Calculated properties

According to r2SCAN meta-GGA, the (111) surface of HfZn (Pm-3m) has a work function of 4.00 eV.
At the r2SCAN meta-GGA level, a (101)-oriented tetragonal HfMnSiH surface (P4/nmm, no. 129) shows a work function of 4.41 eV.
At the r2SCAN meta-GGA level, a (0001)-oriented hexagonal Li2VMo3N6 surface (P63/mcm, no. 193) shows a work function of 2.58 eV.
According to r2SCAN meta-GGA, a (013)-oriented orthorhombic WFeB surface (Pnma, no. 62) has a work function of 4.71 eV.
According to r2SCAN meta-GGA, a (131)-oriented orthorhombic Fe4CoB3 surface (Cmcm, no. 63) has a work function of 5.02 eV.
At the r2SCAN meta-GGA level, a (310)-oriented tetragonal dimanganese boride surface (I4/mcm, no. 140) shows a work function of 4.23 eV.
According to r2SCAN meta-GGA, the (111) surface of Fe2MnGe (P4/mmm) has a work function of 4.45 eV.
According to r2SCAN meta-GGA, a (100)-oriented orthorhombic WRh surface (Pmma, no. 51) has a work function of 4.82 eV.
According to r2SCAN meta-GGA, the (100) surface of Th5FePd14 (C2/m) has a work function of 3.91 eV.
At the r2SCAN meta-GGA level, a (-121)-oriented triclinic Ti6Ni5Ga surface (P-1, no. 2) shows a work function of 4.21 eV.
At the r2SCAN meta-GGA level, a (10-10)-oriented hexagonal Mn3N surface (P6322, no. 182) shows a work function of 3.40 eV.
At the r2SCAN meta-GGA level, a (100)-oriented tetragonal CaPd4Si2 surface (P42/mnm, no. 136) shows a work function of 3.15 eV.
According to r2SCAN meta-GGA, a (211)-oriented cubic Nb6BiSb surface (F4132, no. 210) has a work function of 3.79 eV.
According to r2SCAN meta-GGA, a (011)-oriented orthorhombic CaCo3O6 surface (Cmcm, no. 63) has a work function of 5.51 eV.
According to r2SCAN meta-GGA, a (11-20)-oriented hexagonal Ti2Fe3Al surface (P63/mmc, no. 194) has a work function of 3.93 eV.
At the r2SCAN+rVV10 level, a (310)-oriented monoclinic Zn2SnSb2 surface (C2/m, no. 12) shows a work function of 4.28 eV.
At the r2SCAN meta-GGA level, a (210)-oriented cubic TiFeIrSi surface (F-43m, no. 216) shows a work function of 4.19 eV.
At the r2SCAN+rVV10 level, a (110)-oriented tetragonal CdIn2PbAs4 surface (I-42m, no. 121) shows a work function of 4.65 eV.
According to r2SCAN meta-GGA, a (111)-oriented orthorhombic Cr4CH2 surface (Pbam, no. 55) has a work function of 4.55 eV.
According to r2SCAN meta-GGA, the (101) surface of TaMnAl (Cmcm) has a work function of 4.39 eV.
At the r2SCAN meta-GGA level, the (711) surface of NaCaNi2Ti8N12 (C2/m) shows a work function of 3.23 eV.
According to r2SCAN meta-GGA, a (221)-oriented cubic MnAl3 surface (Pm-3m, no. 221) has a work function of 4.11 eV.
At the r2SCAN meta-GGA level, a (11-20)-oriented rhombohedral Ag6SnF12 surface (R-3, no. 148) shows a work function of 6.37 eV.
According to r2SCAN meta-GGA, the (110) surface of Li2NiRh5B2 (P4/mbm) has a work function of 4.25 eV.